DFT results

formula & space group & case & method & remark & result \\
\hline
clean Si0.5Ge0.5(100)-p(2×2) with buckled dimers & - & surface Ge atom (bonded to 3 Si, and to Hf of the adsorbate; 0.2 Å below the adsorbate-free surface's top heavy atom) beside reacted HfCp(NMe2)3 (split into C9H17HfN2 (on Ge) and C2H6N (on Si)), at a coverage of 0.82/nm² & r2SCAN on r2SCAN+rVV10 geometries & one random arrangement of the alloy; other products may be lower & ground-state partial charge on Ge from Bader analysis -0.45 e; Bader charge on Ge in the core-hole state, including the charge of the hole -0.90 e \\
trigonal Ta2N & P-31m & Ge_Ta center & r2SCAN meta-GGA & - & net Bader charge of germanium -0.21 e; μ(Ge) 0 μB; defect relaxation volume 1.2 Å^3; closest Ge-N contact 2.25 angstrom; closest Ge-Ta contact 2.77 angstrom \\
hexagonal TaB2 & P6/mmm & Ge_Ta center & r2SCAN meta-GGA & - & net Bader charge of germanium 0.78 e; μ(Ge) 0 μB; defect relaxation volume 3.3 Å^3; closest Ge-B contact 2.42 angstrom; closest Ge-Ta contact 3.10 angstrom \\
Ge(100)-(2×1), with one OH and one H on each dimer, and every OH on the same side of the row & - & surface Ge atom (bonded to O and 2 Ge, and to C of the adsorbate; 1.5 Å below the adsorbate-free surface's top heavy atom) beside reacted C2H4 (inserted into a surface Ge-Ge bond), coverage 0.78 per nm² & r2SCAN on r2SCAN+rVV10 geometries & other products may be lower & ground-state partial charge on Ge from Bader analysis 0.97 e; Bader charge on Ge in the core-hole state, including the charge of the hole 0.78 e \\
AlN & - & (Ge_Al + B_Al) complex, charge +1, atom: Ge with 4 N at 1.86 to 1.91 Å, part of the defect & r2SCAN meta-GGA & - & ground-state q_Bader(Ge) 2.00 e \\
an extra Ge atom in amorphous Ni50Zr50 & - & relaxed from the largest voids, mean over sites & r2SCAN meta-GGA & a learned potential made the glass & Bader partial charge of germanium at the transition state of the lowest-activation-energy hop -0.90 e; atoms-in-molecules (AIM) volume of Ge at the saddle of the easiest diffusion jump 19.5 Å^3; magnetic moment of Ge at the saddle point of the jump with the lowest migration barrier 0 μB; distance from Ge to its nearest atom at the easiest hop's saddle 2.29 angstrom \\
hexagonal TiB2 & P6/mmm & germanium diffusing interstitially & r2SCAN meta-GGA & - & net Bader charge of the Ge atom in the transition state -0.14 e; local magnetic moment on Ge in the transition state 0 μB; saddle-point relaxation volume 22.6 Å^3; shortest Ge-B interatomic distance at the saddle point 1.96 angstrom; shortest Ge-Ti interatomic distance at the saddle point 2.08 angstrom \\
clean monoclinic HfO2(-111) slab & - & Ge atom (in Cl3Ge; bonded to 3 Cl, and to O of the surface) of reacted GeCl4 (split into Cl3Ge (on Hf and O) and Cl (on Hf)), at a coverage of 0.76/nm² & r2SCAN on r2SCAN+rVV10 geometries & other products may be lower & ground-state partial charge on Ge from Bader analysis 2.07 e \\
rutile GeO2 & - & Sc_Ge center, charge -1, atom: Ge with 6 O at 1.84 to 1.93 Å, 2.9 Å from the defect & r2SCAN meta-GGA & - & ground-state q_Bader(Ge) 2.59 e; defect-induced change in the Bader charge on germanium 0.01 e \\
tetragonal TiTaN2 & I41/amd & Ge_N center, atomically ordered alloy & r2SCAN meta-GGA & - & net Bader charge of germanium -1.31 e; μ(Ge) 0 μB; defect relaxation volume 15.7 Å^3; closest Ge-Ti contact 2.33 angstrom; closest Ge-Ta contact 2.39 angstrom; closest Ge-N contact 2.94 angstrom \\
cubic ZrN & Fm-3m & Ge_Zr center & r2SCAN meta-GGA & - & net Bader charge of germanium 1.09 e; μ(Ge) 0 μB; defect relaxation volume 1.5 Å^3; closest Ge-N contact 2.30 angstrom \\
one extra Ge atom in porous carbon-doped silicon oxide (SiCOH) with two methyl groups for each three Si & - & total cell charge +2, mean over cells of the lowest-energy site & r2SCAN meta-GGA & the glass is a bond-switching model & Ge Bader charge 1.33 e; net spin moment 0.0 μB \\